Calculated properties

- fluorine-terminated silicon (111) with one fluorine atom on each outermost silicon atom, surface Si atom (bonded to 4 Si; 2.4 Å below the surface's top heavy atom; one of 9 alike): r²SCAN ΔSCF on r²SCAN+rVV10 geometries (remark: an idealized termination) Si 2p3/2 CEBE (vs. vacuum, calibrated to one measured line) 105.70 eV, binding energy offset of the silicon 2p3/2 photoemission peak from the substrate's own peak -0.28 eV, initial-state component of the Si 2p3/2 binding energy shift with respect to the substrate line -0.43 eV, final-state relaxation term in BE(Si 2p3/2) − BE(substrate Si 2p3/2) 0.15 eV